Calculated properties

When N_{i} in HZO (Pc) (polar orthorhombic phase, Hf and Zr in alternate (001) planes, charge -2, spin 1/2, about C1 symmetry, nucleus: Zr with 7 O at 2.08 to 2.49 Å and 1 N at 2.27 Å, 2.27 Å from the atom with the most spin) is calculated with r2SCAN on HSE06 geometries (remark: this charge is never the stable one; the isotropic part lacks core polarization; in a test radical the isotropic part was over 25% off the all-electron value), the ⁹¹Zr anisotropic hyperfine coupling constant b (A∥ = a + 2b) is -1.75 MHz.